## a-InGaZnO₄ (cooling rate 270 K/ps), O atom (bonded to 1 In and 2 Ga; 2.44 Å from the defect) at an O vacancy holding one H (charge -1; as H on metal; the missing O was bonded to 1 In, 1 Ga and 1 Zn; nearest metals Zn at 1.5 Å, Ga at 2.0 Å, In at 2.8 Å, In at 3.2 Å and Ga at 3.3 Å)
HSE06 on r2SCAN geometries results
remark: such values missed their lab check; a learned potential made the glass; it may ionize in a larger cell; metals trap two of the electrons, and in HSE06 such forms are almost never as stable as charge +1
electric quadrupole coupling constant C_Q of the O-17 nucleus: 5.62 MHz